Calculated properties

## 4H-SiC, defect pair of a substitutional Sc impurity at the Si site and a vacancy on the C sublattice (Sc(Si)–V(C)), 4H polytype, charge -2, spin 1/2, on the hexagonal site of C and the quasi-cubic site of Si, about Cs symmetry, nucleus: Si with 4 C at 1.85 to 1.89 Å, 5.25 Å from the atom with the most spin, mean of 2 alike
HSE06 results
remark: the isotropic part lacks core polarization
isotropic part of the ²⁹Si hyperfine tensor: -10.0 MHz
anisotropic HF interaction constant b for ²⁹Si (defined by A∥ = a + 2b): -1.06 MHz